ωB97X-D3(BJ) predicts that gaseous GeMe3(OSiH3) (name: trimethyl(siloxy)germane) has a Ge-C distance (center to ligand) of 1.945 Å, a Ge-O distance of 1.797 Å, a smallest C-Ge-C angle of 112 degrees, a largest C-Ge-C angle of 113 degrees, a smallest C-Ge-O angle of 105 degrees and a largest C-Ge-O angle of 107 degrees.